First-principles data

amorphous In-Ga-Zn oxide (In:Ga:Zn = 1:1:4), O atom (bonded to 1 In and 3 Zn; 3.02 Å from the defect) at an O vacancy (charge 0; the missing O was bonded to 2 In and 2 Zn; nearest metals In at 1.8 Å, In at 2.2 Å, Zn at 2.4 Å, Zn at 3.0 Å and Zn at 3.4 Å) by HSE06 on r2SCAN geometries (remark: such values missed their lab check; a learned potential made the glass; it may ionize in a larger cell) => ¹⁷O quadrupolar coupling constant C_Q 2.47 MHz
CN/Rh(111), 1.01 nm² cell by RPBE//rev-vdW-DF2 => Ē_f per adsorbate (θ = 1.0 nm⁻², zero of energy: CH4(g), NH3(g), H2(g)) 2.83 eV, Ē_f per adsorbate (θ = 2.0 nm⁻², zero of energy: CH4(g), NH3(g), H2(g)) 2.86 eV, Ē_f per adsorbate (θ = 4.0 nm⁻², zero of energy: CH4(g), NH3(g), H2(g)) 2.90 eV, Ē_f per adsorbate (θ = 6.0 nm⁻², zero of energy: CH4(g), NH3(g), H2(g)) 3.03 eV, Ē_f per adsorbate (θ = 7.0 nm⁻², zero of energy: CH4(g), NH3(g), H2(g)) 3.09 eV, Ē_f per adsorbate (θ = 7.9 nm⁻², zero of energy: CH4(g), NH3(g), H2(g)) 3.22 eV
decomposition of an adsorbed C6 chain to adsorbed CCCC and adsorbed C2 on the (211) surface of iridium, chain-C6: a chain of bare carbon atoms by harmonic transition-state theory on rev-vdW-DF2 (remark: this method missed its lab check on barriers) => log10 of the forward rate constant in s⁻¹ at 200 °C 0.6, log10 of the forward rate constant in s⁻¹ at 300 °C 2.9, log10 of the forward rate constant in s⁻¹ at 400 °C 4.5, base-10 logarithm of the per-site reverse rate constant in s⁻¹ at 300 °C and unit coverages -5.4
silicon (100) surface (2×1) whose dimers each carry one hydrogen atom and one NH2 group, with all the groups on the same side of the row, Hf atom (in Cl3Hf; bonded to 3 Cl, and to 2 N of the surface) of the adsorbed product of the step N-H* + HfCl4 → N-HfCl3* + HCl, coverage 0.85 per nm² by PBEsol ΔSCF on r2SCAN+rVV10 geometries (remark: not checked against measurements; the product may have lower forms; less sure, as electrons probably drifted into a level that the hole pulls down; less sure for a transition metal in a compound) => Hf 4f7/2 BE shift from Hf with 4 bonded Cl neighbors in HfCl4 vapor -3.51 eV